formula; symmetry; functional; result
BaVAs2O8; P21/c, #14; r2SCAN+U; "As 4p orbital occupancy per atom 1.2; normalized first moment of the occupied As 4p projected density of states about the VBM -6.06 eV; O 2p orbital occupancy per atom 5.0; normalized first moment of the occupied O 2p projected density of states about the VBM -3.71 eV"
VAsO2Cl; P21/m; r2SCAN+U; mean atomic volume 15 A^3/atom